Simulation summary

We ran PBEsol on CoIrLaO<sub>6</sub> [P312] and found that its E<sub>f</sub> is -1.6 eV/atom.
We ran r2SCAN+SOC on InZnZr<sub>2</sub> [I4/mmm] and found that its E<sub>f</sub> is -0.3 eV/atom.
We ran GAM on ordered Mg<sub>0.25</sub>Cd<sub>0.5</sub>Zn<sub>0.25</sub>S [R3m] and found that its E<sub>f</sub> is -0.7 eV/atom.
When Ga<sub>4</sub>BAs<sub>3</sub>Sb<sub>2</sub> [Cm] is calculated with PBEsol, the E<sub>f</sub> is -0.1 eV/atom.